Simulation summary

We ran r²SCAN on Al on Ti's site in pre-perovskite PbTiO3 (space group I4/m) and found that its defect's Huang-Rhys factor is 26.8 and its room-temperature width of the emission band is 0.61 eV.

When In_{Sn} in Sn₂TlBr₅ (space group #140) is calculated with r2SCAN+rVV10, the defect's Huang-Rhys factor is 71.7 and the room-temperature width of the emission band is 0.57 eV.